wurtzite BeO (P63mc), vacancy of O next to interstitial H, charge -3, C1 symmetry
functional: RPBE at r²SCAN's lattice
smallest bond length r(H–Be) at the defect centre (104-site cell, one-point Brillouin-zone sampling): 1.361 angstrom